Relaxed structures from a DFT study of Sc on W's site at the 1/2⟨111⟩ edge dislocation in W (Im-3m)

They can include metastable forms and reference structures, such as a clean host or a free molecule. Learned potentials proposed many of the starting structures, and made any amorphous part.

The defect in the dipole's cell (ScW608), relaxed in PBEsol with the first 432 atoms held:
609
Lattice="39.8148 0 0 0.4843 31.2347 -2.5757 0 0 7.7272" pbc="T T T"
W 19.298 15.622 -1.289
W 0.711 15.689 -1.291
W 3.355 15.82 -1.294
W 16.659 15.759 -1.286
W 6.01 15.929 -1.294
W 14.012 15.882 -1.284
W 8.679 15.984 -1.291
W 11.351 15.967 -1.287
W 0.592 20.234 -1.29
W 3.272 20.339 -1.292
W 16.762 20.297 -1.286
W 5.967 20.417 -1.292
W 11.377 20.444 -1.288
W 14.076 20.389 -1.286
W 8.672 20.455 -1.29
W 3.152 24.807 -1.289
W 16.925 24.777 -1.291
W 5.909 24.88 -1.291
W 8.663 24.918 -1.29
W 11.415 24.911 -1.289
W 14.168 24.861 -1.289
W 40.011 29.091 -1.287
W 3.028 29.21 -1.289
W 17.08 29.177 -1.29
W 5.849 29.31 -1.29
W 14.257 29.289 -1.29
W 8.653 29.368 -1.291
W 11.45 29.361 -1.29
W 5.374 9.097 -0.057
W 7.901 9.272 -0.063
W 0.574 0.068 -0.001
W 17.627 0.074 -0.002
W 3.426 0.197 -0.001
W 14.772 0.211 -0.003
W 6.273 0.311 -0.003
W 11.928 0.324 0
W 9.102 0.365 -0.002
W 26.237 4.12 -0.001
W 29.012 4.095 0
W 31.789 4.123 0.001
W 23.455 4.192 0
W 34.573 4.195 0
W 20.657 4.295 0.002
W 37.372 4.295 -0.003
W 0.37 4.408 -0.006
W 17.84 4.415 0.005
W 3.21 4.536 -0.01
W 14.991 4.553 0.006
W 6.105 4.687 -0.01
W 12.079 4.715 -0.001
W 9.093 4.819 0
W 23.569 8.638 -0.002
W 26.292 8.576 -0.002
W 29.019 8.553 -0.001
W 31.748 8.574 0.001
W 34.474 8.634 0.002
W 20.855 8.729 0.001
W 37.193 8.722 -0.002
W 18.154 8.838 0.008
W 39.901 8.827 -0.008
W 2.76 8.949 -0.023
W 15.489 8.968 0.026
W 10.375 9.293 0.041
W 29.024 13.022 -0.001
W 31.713 13.048 0.002
W 23.664 13.137 -0.005
W 26.338 13.055 -0.004
W 34.39 13.124 0.003
W 37.052 13.234 0.002
W 21.007 13.252 -0.003
W 18.364 13.384 -0.001
W 39.701 13.363 0
W 2.523 13.502 -0.004
W 15.731 13.528 0.002
W 5.157 13.643 -0.005
W 7.801 13.742 -0.004
W 13.098 13.666 0.002
W 10.452 13.753 0
W 18.472 17.949 0.001
W 39.592 17.923 -0.003
W 2.43 18.047 -0.005
W 5.097 18.148 -0.005
W 15.82 18.071 0.002
W 7.779 18.21 -0.003
W 10.468 18.217 0
W 13.151 18.166 0.002
W 18.644 22.481 -0.005
W 2.308 22.552 -0.002
W 5.031 22.632 -0.004
W 15.933 22.578 -0.001
W 7.758 22.681 -0.003
W 10.486 22.687 -0.001
W 13.212 22.651 0
W 18.875 26.91 -0.005
W 2.158 26.983 0
W 16.072 27.02 -0.002
W 4.952 27.076 -0.002
W 7.733 27.134 -0.003
W 10.508 27.145 -0.002
W 13.285 27.104 -0.001
W 38.972 31.217 -0.001
W 12.895 9.13 0.063
W 7.845 6.914 1.249
W 22.458 2.027 1.288
W 36.509 2.071 1.286
W 19.623 2.152 1.289
W 39.346 2.193 1.285
W 2.385 2.325 1.284
W 16.77 2.29 1.288
W 13.895 2.44 1.286
W 5.261 2.468 1.286
W 8.141 2.579 1.282
W 11.014 2.568 1.288
W 28.098 6.325 1.287
W 30.85 6.332 1.288
W 22.591 6.436 1.289
W 25.346 6.362 1.287
W 33.605 6.383 1.288
W 19.829 6.534 1.292
W 36.365 6.465 1.286
W 17.058 6.646 1.3
W 39.13 6.564 1.281
W 2.091 6.674 1.271
W 4.908 6.789 1.259
W 14.248 6.765 1.31
W 11.331 6.902 1.325
W 25.418 10.831 1.284
W 28.12 10.79 1.286
W 30.826 10.796 1.288
W 33.528 10.847 1.29
W 22.728 10.913 1.284
W 36.219 10.936 1.29
W 20.054 11.022 1.287
W 38.894 11.047 1.287
W 17.401 11.149 1.293
W 1.731 11.175 1.279
W 4.355 11.326 1.27
W 14.775 11.3 1.302
W 6.958 11.479 1.267
W 9.565 11.543 1.288
W 12.173 11.461 1.306
W 22.818 15.442 1.283
W 36.124 15.464 1.291
W 20.178 15.576 1.285
W 38.766 15.598 1.287
W 1.592 15.734 1.284
W 17.539 15.714 1.289
W 14.896 15.844 1.292
W 4.239 15.86 1.281
W 12.24 15.945 1.29
W 6.899 15.955 1.283
W 9.57 15.986 1.287
W 1.483 20.271 1.284
W 17.653 20.261 1.288
W 4.169 20.369 1.283
W 6.868 20.435 1.285
W 12.278 20.431 1.289
W 14.973 20.361 1.29
W 9.574 20.457 1.287
W 1.309 24.746 1.289
W 17.845 24.745 1.283
W 4.072 24.835 1.286
W 15.086 24.836 1.286
W 6.828 24.898 1.285
W 9.58 24.921 1.286
W 12.332 24.899 1.287
W 1.141 29.131 1.288
W 18.025 29.135 1.285
W 3.97 29.246 1.286
W 6.786 29.336 1.285
W 12.383 29.343 1.285
W 15.196 29.255 1.286
W 9.586 29.374 1.285
W 3.644 8.994 2.544
W 6.228 9.16 2.504
W 8.746 9.3 2.54
W 18.579 0.028 2.575
W 1.525 0.112 2.575
W 4.377 0.238 2.574
W 15.724 0.166 2.573
W 7.218 0.338 2.571
W 12.874 0.291 2.574
W 10.042 0.362 2.574
W 27.163 4.106 2.575
W 29.937 4.099 2.576
W 32.716 4.143 2.576
W 24.384 4.164 2.575
W 35.505 4.226 2.575
W 21.591 4.258 2.577
W 38.308 4.331 2.572
W 1.313 4.449 2.568
W 18.781 4.373 2.579
W 15.946 4.505 2.583
W 4.167 4.583 2.566
W 7.089 4.737 2.574
W 13.058 4.661 2.581
W 10.076 4.81 2.566
W 24.476 8.614 2.573
W 27.2 8.563 2.574
W 29.928 8.555 2.576
W 32.656 8.59 2.577
W 21.758 8.696 2.575
W 35.381 8.661 2.577
W 19.052 8.8 2.581
W 38.098 8.755 2.572
W 0.982 8.865 2.564
W 16.375 8.921 2.593
W 13.754 9.07 2.625
W 11.222 9.255 2.642
W 27.232 13.038 2.573
W 29.921 13.024 2.576
W 24.554 13.105 2.571
W 32.607 13.068 2.578
W 21.891 13.211 2.572
W 35.28 13.158 2.579
W 19.244 13.339 2.574
W 37.936 13.276 2.577
W 0.766 13.408 2.574
W 16.608 13.479 2.577
W 3.401 13.55 2.571
W 13.976 13.623 2.578
W 6.037 13.683 2.571
W 11.336 13.732 2.577
W 8.685 13.758 2.573
W 19.353 17.905 2.576
W 0.66 17.966 2.572
W 16.705 18.033 2.577
W 3.317 18.084 2.57
W 14.043 18.138 2.578
W 5.99 18.174 2.571
W 8.675 18.219 2.573
W 11.364 18.205 2.576
W 0.498 22.487 2.577
W 16.838 22.548 2.574
W 3.215 22.581 2.572
W 14.12 22.63 2.576
W 5.939 22.653 2.572
W 8.667 22.688 2.573
W 11.395 22.68 2.575
W 40.102 26.911 2.577
W 3.09 27.016 2.574
W 17.005 26.986 2.572
W 5.88 27.1 2.573
W 8.658 27.144 2.573
W 11.433 27.137 2.574
W 14.212 27.08 2.574
W 20.015 31.216 2.575
W 3.022 6.712 3.841
W 5.87 6.835 3.829
W 5.223 11.382 3.842
W 7.826 11.514 3.846
W 20.57 2.109 3.864
W 37.454 2.111 3.861
W 0.48 2.236 3.86
W 17.724 2.243 3.864
W 3.342 2.372 3.86
W 14.856 2.39 3.862
W 6.223 2.512 3.862
W 11.973 2.532 3.86
W 9.099 2.584 3.859
W 26.263 6.345 3.862
W 29.015 6.322 3.863
W 31.768 6.345 3.864
W 23.51 6.408 3.863
W 34.524 6.407 3.863
W 20.75 6.499 3.866
W 37.286 6.497 3.86
W 0.238 6.599 3.854
W 17.984 6.607 3.872
W 15.193 6.724 3.884
W 8.96 6.919 3.85
W 12.319 6.864 3.899
W 26.318 10.813 3.861
W 29.022 10.786 3.862
W 31.728 10.808 3.864
W 23.624 10.882 3.859
W 34.427 10.874 3.866
W 20.943 10.983 3.861
W 37.113 10.971 3.865
W 18.283 11.105 3.866
W 39.78 11.088 3.86
W 2.609 11.222 3.852
W 15.648 11.246 3.874
W 13.041 11.413 3.883
W 10.437 11.53 3.874
W 21.058 15.53 3.86
W 37.005 15.508 3.865
W 39.646 15.643 3.862
W 18.419 15.668 3.863
W 2.473 15.778 3.858
W 15.778 15.802 3.867
W 5.124 15.897 3.857
W 13.127 15.916 3.867
W 7.788 15.974 3.86
W 10.46 15.981 3.864
W 18.542 20.222 3.863
W 2.377 20.306 3.859
W 15.868 20.331 3.865
W 5.068 20.395 3.859
W 7.77 20.447 3.861
W 13.178 20.412 3.865
W 10.476 20.453 3.863
W 2.231 24.778 3.863
W 16.005 24.808 3.861
W 4.99 24.859 3.861
W 7.746 24.911 3.861
W 10.498 24.919 3.862
W 13.25 24.882 3.862
W 18.971 29.092 3.86
W 2.086 29.171 3.863
W 16.137 29.217 3.861
W 4.91 29.28 3.861
W 13.319 29.319 3.861
W 7.72 29.356 3.861
W 10.518 29.371 3.861
W 16.676 0.12 5.149
W 5.325 0.277 5.149
W 13.822 0.253 5.149
W 8.161 0.356 5.148
W 36.438 4.259 5.149
W 39.246 4.369 5.146
W 2.259 4.491 5.142
W 5.133 4.634 5.141
W 11.078 4.768 5.137
W 25.384 8.593 5.149
W 39.001 8.79 5.146
W 1.873 8.905 5.135
W 4.513 9.043 5.108
W 7.064 9.223 5.073
W 28.128 13.027 5.149
W 25.445 13.078 5.147
W 22.777 13.173 5.147
W 20.125 13.295 5.148
W 1.645 13.455 5.149
W 4.278 13.598 5.146
W 6.918 13.717 5.147
W 38.711 17.879 5.149
W 1.544 18.008 5.147
W 4.206 18.118 5.146
W 6.884 18.195 5.147
W 17.742 22.515 5.148
W 4.122 22.608 5.147
W 6.848 22.669 5.148
W 17.939 26.949 5.147
W 6.806 27.119 5.148
W 9.583 27.148 5.149
W 15.141 27.052 5.149
W 39.438 0.025 5.15
W 2.475 0.155 5.151
W 10.984 0.347 5.151
W 25.311 4.14 5.151
W 28.088 4.098 5.151
W 30.863 4.108 5.152
W 22.524 4.224 5.152
W 33.644 4.167 5.151
W 19.72 4.334 5.154
W 16.896 4.459 5.158
W 14.028 4.606 5.156
W 8.095 4.783 5.159
W 28.11 8.556 5.15
W 30.838 8.562 5.152
W 33.565 8.611 5.153
W 22.663 8.666 5.15
W 36.287 8.69 5.151
W 19.952 8.763 5.154
W 17.263 8.878 5.163
W 14.616 9.017 5.187
W 12.057 9.2 5.225
W 9.556 9.3 5.156
W 30.817 13.033 5.152
W 33.499 13.094 5.154
W 36.167 13.195 5.154
W 38.819 13.319 5.152
W 17.486 13.431 5.151
W 14.854 13.577 5.154
W 12.218 13.703 5.154
W 9.568 13.762 5.15
W 20.233 17.86 5.15
W 17.589 17.992 5.153
W 14.932 18.106 5.154
W 9.572 18.221 5.15
W 12.259 18.189 5.153
W 1.403 22.52 5.151
W 15.027 22.606 5.151
W 9.577 22.69 5.15
W 12.304 22.668 5.151
W 1.223 26.947 5.152
W 4.022 27.047 5.15
W 12.358 27.123 5.15
W 20.968 31.17 5.151
W 38.021 31.173 5.15
W 35.567 2.032 6.438
W 21.515 2.067 6.44
W 18.675 2.197 6.44
W 38.399 2.151 6.436
W 1.431 2.28 6.436
W 15.814 2.339 6.439
W 4.301 2.42 6.437
W 12.933 2.49 6.436
W 7.182 2.55 6.436
W 10.057 2.582 6.439
W 27.181 6.332 6.438
W 29.933 6.325 6.439
W 24.428 6.383 6.439
W 32.686 6.362 6.44
W 35.444 6.435 6.438
W 21.671 6.467 6.441
W 38.208 6.53 6.435
W 1.163 6.636 6.426
W 18.907 6.569 6.446
W 3.961 6.749 6.413
W 6.849 6.882 6.393
W 27.219 10.799 6.437
W 29.924 10.788 6.439
W 32.629 10.825 6.441
W 21.835 10.947 6.436
W 24.52 10.855 6.435
W 35.324 10.903 6.442
W 38.005 11.008 6.439
W 0.849 11.131 6.433
W 19.167 11.063 6.44
W 16.523 11.196 6.447
W 3.483 11.273 6.424
W 6.089 11.435 6.417
W 8.694 11.537 6.429
W 21.938 15.485 6.435
W 37.886 15.553 6.44
W 16.128 6.685 6.456
W 13.293 6.811 6.466
W 10.273 6.922 6.451
W 13.906 11.357 6.457
W 11.304 11.501 6.455
W 28.202 24.295 -1.378
W 27.29 19.737 -1.308
W 29.907 19.688 -1.283
W 32.515 19.798 -1.267
W 24.695 19.897 -1.306
W 22.075 20.049 -1.298
W 35.12 19.965 -1.275
W 37.751 20.11 -1.284
W 19.431 20.181 -1.29
W 25.269 24.444 -1.32
W 34.644 24.491 -1.267
W 22.455 24.559 -1.305
W 37.436 24.605 -1.276
W 0.389 24.712 -1.285
W 19.686 24.673 -1.297
W 28.523 28.662 -1.297
W 31.409 28.678 -1.279
W 25.648 28.767 -1.292
W 34.296 28.823 -1.283
W 22.768 28.913 -1.292
W 19.916 29.049 -1.291
W 37.165 28.963 -1.285
W 31.761 24.364 -1.242
W 26.567 22.073 -0.066
W 26.377 17.539 -0.005
W 29.029 17.472 -0.001
W 31.682 17.516 0.001
W 34.322 17.639 0.004
W 23.743 17.67 -0.005
W 21.112 17.814 -0.002
W 36.954 17.785 0.001
W 29.065 21.873 -0.033
W 23.99 22.23 -0.034
W 34.095 22.192 0.038
W 36.728 22.335 0.015
W 21.335 22.365 -0.012
W 39.413 22.451 0.004
W 27.481 26.482 -0.004
W 30.517 26.501 -0.032
W 33.47 26.607 0.013
W 24.539 26.655 -0.014
W 21.69 26.788 -0.01
W 36.339 26.751 0.01
W 39.166 26.873 0.003
W 27.608 30.898 -0.002
W 30.433 30.882 0.003
W 24.766 30.998 0
W 33.267 30.962 0
W 21.915 31.127 0
W 36.12 31.088 -0.001
W 31.547 22.01 0.069
W 26.214 24.395 1.249
W 25.276 1.926 1.287
W 28.079 1.873 1.289
W 30.874 1.887 1.289
W 33.685 1.963 1.289
W 25.468 15.328 1.282
W 28.134 15.259 1.285
W 30.809 15.265 1.29
W 33.474 15.343 1.293
W 28.159 19.698 1.274
W 30.785 19.704 1.302
W 25.562 19.84 1.266
W 33.382 19.854 1.309
W 22.952 20.001 1.275
W 35.994 20.017 1.298
W 20.315 20.139 1.284
W 38.634 20.153 1.289
Sc 29.493 24.275 1.289
W 32.756 24.403 1.325
W 23.39 24.522 1.265
W 35.577 24.53 1.309
W 20.607 24.636 1.277
W 38.36 24.643 1.295
W 26.603 28.725 1.279
W 29.49 28.66 1.289
W 32.378 28.73 1.298
W 23.727 28.865 1.283
W 35.254 28.871 1.292
W 20.865 29.004 1.284
W 38.116 29.006 1.29
W 27.395 22.001 2.508
W 24.852 22.179 2.533
W 27.261 17.508 2.573
W 29.914 17.474 2.576
W 24.621 17.623 2.57
W 32.566 17.55 2.579
W 35.2 17.688 2.579
W 21.99 17.767 2.573
W 37.833 17.832 2.575
W 29.875 21.875 2.617
W 32.375 22.086 2.639
W 34.959 22.243 2.606
W 22.224 22.324 2.558
W 19.544 22.442 2.569
W 37.619 22.376 2.585
W 28.46 26.498 2.61
W 31.496 26.487 2.581
W 25.505 26.6 2.563
W 22.635 26.745 2.564
W 34.436 26.663 2.59
W 37.284 26.793 2.583
W 19.81 26.871 2.57
W 28.551 30.881 2.574
W 31.376 30.9 2.579
W 25.718 30.957 2.576
W 34.219 31.003 2.576
W 22.866 31.083 2.575
W 37.07 31.13 2.574
W 26.428 19.785 3.842
W 23.825 19.95 3.849
W 27.212 24.358 3.819
W 24.323 24.483 3.841
W 21.53 24.598 3.849
W 26.211 1.903 3.864
W 29.01 1.869 3.864
W 31.809 1.906 3.864
W 23.399 1.992 3.863
W 34.623 1.995 3.864
W 26.355 15.298 3.858
W 29.026 15.252 3.862
W 31.699 15.284 3.867
W 23.7 15.401 3.857
W 34.359 15.379 3.868
W 29.037 19.686 3.859
W 31.654 19.746 3.884
W 34.249 19.912 3.881
W 21.197 20.095 3.857
W 36.871 20.064 3.871
W 39.519 20.194 3.863
W 33.7 24.452 3.894
W 36.51 24.567 3.878
W 18.764 24.709 3.858
W 39.282 24.678 3.869
W 27.571 28.675 3.857
W 30.456 28.664 3.875
W 24.684 28.816 3.859
W 33.332 28.773 3.869
W 36.213 28.919 3.867
W 21.816 28.959 3.859
W 39.064 29.049 3.865
W 30.777 24.297 3.955
W 28.144 17.484 5.15
W 25.498 17.578 5.146
W 22.867 17.719 5.147
W 28.232 21.94 5.087
W 25.713 22.126 5.096
W 23.108 22.279 5.128
W 20.442 22.404 5.142
W 26.473 26.548 5.145
W 23.585 26.701 5.14
W 20.749 26.83 5.143
W 30.799 17.49 5.152
W 33.445 17.592 5.156
W 36.076 17.738 5.154
W 30.71 21.948 5.221
W 33.232 22.139 5.202
W 35.843 22.292 5.171
W 38.514 22.414 5.158
W 29.489 26.404 5.152
W 32.503 26.555 5.159
W 35.39 26.708 5.162
W 38.226 26.834 5.157
W 26.661 30.93 5.151
W 29.492 30.871 5.152
W 32.323 30.934 5.153
W 23.817 31.038 5.151
W 35.169 31.044 5.151
W 27.146 1.884 6.44
W 29.941 1.874 6.44
W 32.745 1.93 6.441
W 24.337 1.959 6.438
W 27.244 15.275 6.435
W 29.917 15.254 6.44
W 32.588 15.31 6.444
W 24.583 15.363 6.433
W 35.243 15.42 6.444
